We ran EAM (force field) on Ti2FeCo2 (space group Immm) (-2% uniaxial strain along [001]) and found that its volume is 14 Å³/atom.

When F6MgSn (space group R-3) is calculated with GGA-PBEsol, the energy of formation is -2.9 eV/atom.

We ran SevenNet-0 (machine-learned potential) on PdTa3 (space group Pm-3n) and found that its volume is 18 Å³/atom.

We ran HSE on ZnGaF5 (space group Immm) (+3% uniaxial strain along [100]) and found that its volume is 13 Å³/atom.

We ran LDA on Al2MoTi3 (space group Cmmm) (in the Ti3MoGa2 lattice) and found that its computed band gap is 0.0 eV.

We ran HSE06+D3 on BiSbSc2Se6 (space group Cm) (under +4.5% shear between [001] and [010]) (remark: doubtful: the k-points may have missed a band edge, or a crossing of bands) and found that its computed band gap is 1.4 eV.

When AuInNi4 (space group P-6m2) is calculated with SevenNet-l3i5 (machine-learned potential), the lowest optical phonon at the zone centre (negative if imaginary) is -62.96 cm⁻¹.

When Ba3SeSi (space group Imma) is calculated with PBE0, the volume is 43 Å³/atom.

When Co3Ir3Mo2 (space group Pm) (ε_[100] = +1.5%, uniaxial) is calculated with r²SCAN, the lattice constant a is 5.420 Å, the lattice constant b is 4.256 Å, the lattice constant c is 5.347 Å, the density is 14.75 g/cm³, the mean distance to the nearest neighbour is 2.591 Å and the shortest distance from Ir to its first shell of neighbours is 2.578 Å.

When BiO4Sc (space group Cmmm) ((010) in-plane biaxial strain of -0.5%) is calculated with MACE-MPA-0 (machine-learned potential), the volume is 13 Å³/atom.

We ran SevenNet-l3i5 (machine-learned potential) on Rb2TaBr6 (space group Fm-3m) and found that its bulk modulus is 10 GPa.

We ran r²SCAN on CuN2Pd (space group I-42d) and found that its density of states within about 0.2 eV of the Fermi level is 0.634 states/eV per atom.